formula & space group & case & method & remark & formation enthalpy [eV] \\
\hline
tetragonal GaCoRuV & P4mm & neutral vanadium-on-Ru antisite defect, 32-atom cell, from the pure elements & r2SCAN meta-GGA & doubtful & 0.7 \\
trigonal WTaC & P$\bar{3}$m1 & neutral V$_\text{Ta}$ (site 1 of 2), 48-atom cell, from the pure elements & HSE06 hybrid DFT & doubtful: it includes the strain energy of another functional's geometry & 5.1 \\
trigonal ordered Cd$_{0.875}$Hg$_{0.125}$S & P3m1 & neutral V$_\text{Cd}$ (site 4 of 7), 48-atom cell, from the pure elements & r2SCAN meta-GGA & - & 4.7 \\
Al2AsSb & Pmm2 & neutral Al-on-As antisite (site 2 of 2), 48-atom cell, from the pure elements & HSE06 hybrid DFT & doubtful: it includes the strain energy of another functional's geometry & 4.0 \\
trigonal PtTaSSe$_3$ & P3m1 & neutral Se$_\text{S}$, 24-atom cell, from the pure elements & HSE06+D3(BJ) & doubtful: it includes the strain energy of another functional's geometry & 0.3 \\
Mn4FeNi5 & C2/m & neutral Mn vacancy (next to 2 Fe, 4 Mn and 8 Ni), 30-atom cell, from the pure elements & SevenNet-0 (machine-learned potential) & - & 1.3 \\
monoclinic V$_2$Nb$_5$TaC$_4$ & Pm & neutral Ta$_\text{Nb}$ (site 1 of 5), 24-atom cell, from the pure elements & HSE06 hybrid DFT & doubtful: it includes the strain energy of another functional's geometry & -0.2 \\
trigonal Al$_3$InPAs$_3$ & P3m1 & neutral V$_\text{Al}$ (site 1 of 3), 32-atom cell, from the pure elements & PET-OMat-S (machine-learned potential) & - & 4.1 \\
tetragonal Ta$_2$NaRbO$_6$ & P4/mmm & neutral V$_\text{O}$ (2-fold site), 30-atom cell, from the pure elements & r2SCAN meta-GGA & - & 6.4 \\
Nb3MoN4 & P-6m2 & neutral Mo-on-Nb antisite (site 2 of 2), 32-atom cell, from the pure elements & DFT (PBEsol) & - & 1.9 \\
cubic GaY$_3$O & Pm$\bar{3}$m & neutral Ga$_\text{Y}$, 40-atom cell, from the pure elements & optB88-vdW & doubtful: it includes the strain energy of another functional's geometry & 1.2 \\
InAl5As6 & C2 & neutral In vacancy, 48-atom cell, from the pure elements & DFT-LDA & doubtful: it includes the strain energy of another functional's geometry & 4.1 \\
tetragonal CoFe$_2$Mn$_2$ & I4/mmm & neutral B$_\text{i}$, 25-atom cell, from the pure elements & SevenNet-l3i5 (machine-learned potential) & doubtful: it relaxed to a cell whose proportions differ from the given one's by over 8% & 1.0 \\
hexagonal AmRbCO$_5$ & P6$_3$/mmc & neutral V$_\text{O}$ (3-fold site), 48-atom cell, from the pure elements & N12 & doubtful: it includes the strain energy of another functional's geometry & 4.5 \\
LaPd6Cu6 & C2/m & neutral Cu vacancy (site 2 of 2), 26-atom cell, from the pure elements & PET-OMAD-S (machine-learned potential) & - & 1.2 \\
rhombohedral PdTi$_2$N & R$\bar{3}$m & neutral V$_\text{Pd}$, 28-atom cell, from the pure elements & SevenNet-0 (machine-learned potential) & - & 1.8 \\
monoclinic ZnRhCa & C2/m & neutral V$_\text{Ca}$, 36-atom cell, from the pure elements & r2SCAN meta-GGA & - & 1.3 \\
tetragonal AlGa$_4$CuTe$_8$ & P$\bar{4}$2m & neutral Te$_\text{i}$, 28-atom cell, from the pure elements & HSE06 hybrid DFT & doubtful: it includes the strain energy of another functional's geometry & 2.4 \\
monoclinic Al$_5$In$_2$As$_5$Sb$_2$ & Cm & neutral In$_\text{Al}$ (site 2 of 5), 42-atom cell, from the pure elements & TM & doubtful: it includes the strain energy of another functional's geometry & 0.3 \\
cubic AlNiRuTi & F$\bar{4}$3m & neutral V$_\text{Ni}$, 32-atom cell, from the pure elements & DFT (PBEsol) & - & 1.6 \\
orthorhombic Hg$_2$Cd$_2$STe$_3$ & Pmm2 & neutral V$_\text{Hg}$ (next to 4 Te), 32-atom cell, from the pure elements & DFT (PBEsol) & - & 1.7 \\
tetragonal Zn$_4$Pt$_3$La$_2$Mg & P$\bar{4}$m2 & neutral La$_\text{Zn}$ (site 2 of 3), 30-atom cell, from the pure elements & SOGGA & doubtful: it includes the strain energy of another functional's geometry & 0.2 \\
YPdAuIn & F-43m & neutral Y-on-In antisite, 32-atom cell, from the pure elements & DFT (PBEsol) & - & -0.2 \\
rhombohedral Ni$_2$Se$_3$ & R$\bar{3}$c & neutral V$_\text{Ni}$, 30-atom cell, Ni-rich & optB86b-vdW & doubtful: it includes the strain energy of another functional's geometry & 1.1 \\
tetragonal RbCl$_2$ & I4/mmm & neutral Rb$_\text{i}$, 30-atom cell, Rb-rich & r2SCAN meta-GGA & doubtful: this method may have relaxed the cell to another structure than the given one & -2.5 \\
rhombohedral perovskite potassium metaniobate & - & neutral O$_\text{i}$, 35-atom cell, from the pure elements & DFT (PBEsol) & - & 1.4 \\
monoclinic PtRuO$_4$ & P2$_1$/c & neutral B$_\text{i}$, 24-atom cell, from the pure elements & AM05 & doubtful: it includes the strain energy of another functional's geometry & -0.8 \\
hexagonal AuZr$_2$C & P6$_3$/mmc & neutral V$_\text{C}$, 32-atom cell, from the pure elements & r2SCAN+SOC & doubtful: it includes the strain energy of another functional's geometry & 2.6 \\
trigonal Zn$_2$MgSe$_2$Te & P3m1 & neutral V$_\text{Se}$ (site 2 of 4), 48-atom cell, from the pure elements & r2SCAN+SOC & doubtful: it includes the strain energy of another functional's geometry & 4.0 \\
trigonal GaZnCuY$_3$Mg$_3$ & P3 & neutral Y$_\text{i}$, 27-atom cell, from the pure elements & OFR2 & doubtful: it includes the strain energy of another functional's geometry & 3.0 \\
trigonal InTiHfN & P$\bar{3}$m1 & neutral Ti$_\text{In}$, 32-atom cell, from the pure elements & HSE06 hybrid DFT & doubtful: it includes the strain energy of another functional's geometry & 0.9 \\
Hf2MoFe3 & R-3m & neutral Mo vacancy, 24-atom cell, from the pure elements & HSE06 hybrid DFT & not the ground state; doubtful: it includes the strain energy of another functional's geometry & 2.0 \\